Computed values

- amorphous In-Ga-Zn oxide (In:Ga:Zn = 3:1:2), O atom (of a hydroxyl; neighbours Zn at 1.99 Å (which has 5 O), In at 2.21 Å (6 O), In at 2.45 Å (6 O); H at 0.967 Å; 0.97 Å from the defect) at interstitial H (charge +1; as a hydroxyl; nearest metals Zn at 2.5 Å, Ga at 2.5 Å, In at 2.6 Å, In at 2.8 Å and In at 2.9 Å), 1 eV broadening, energy scale calibrated to ZnO's measured peak: LAK with a full core hole on r2SCAN geometries (remark: such values missed their lab check; a learned potential made the glass) leading-edge position of the O K-edge XAS at σ_abs = 0.25 Mb 533.53 eV, centroid energy of the O K-edge absorption spectrum between 528 and 548 eV 539.32 eV, 1st peak energy in O K-XANES (of 2 peaks) 535.6 eV, position of the 2nd of 2 oxygen K-edge absorption peaks 538.7 eV